| Crystal | System | Theory | Remark | Bader atomic charge q(Hf) in the electronic ground state [e] | Bader charge of Hf with the core hole (hole charge included) [e] | Adsorbate Bader electron gain in the core-hole state (overstates charge transfer) |
|---|---|---|---|---|---|---|
| hydroxylated monoclinic HfO<sub>2</sub>(-111) surface (2.3 terminal OH/nm², 2.3 bridging OH/nm²) | Hf atom (in C2H7HfNO; bonded to O and N, and to 3 O of the surface) of the adsorbed product of the step (O)2Hf(NMe2)2* + H2O → (O)2Hf(NMe2)(OH)* + HNMe2 (earlier: Hf(NMe2)4 binds at O-H and loses NMe2 as HNMe2, then the grafted group loses NMe2 as HNMe2 to another O-H), coverage 0.76 per nm² | r2SCAN on r2SCAN+rVV10 geometries | the product may have lower forms | 2.51 | 2.63 | 0.53 |